DFT results

formula  symmetry  theory  magnetic moment per atom [Bohr magnetons per atom]
PbPdTe  P2_13  r2SCAN meta-GGA  0.00
Nb5Co3B10  C2/m  r2SCAN meta-GGA  0.00
Ca2CoH6  Fm-3m  r2SCAN meta-GGA  0.00
B2 YMg  Pm-3m  r2SCAN meta-GGA  0.00
La2CoFeO6  C2/m  r2SCAN+U  0.50
gamma-lithium iron dioxide  I4_1/amd  r2SCAN meta-GGA  0.00
LuAlF6  I4/m  r2SCAN meta-GGA  0.00
K2Zr3OF12  R-3m  r2SCAN meta-GGA  0.00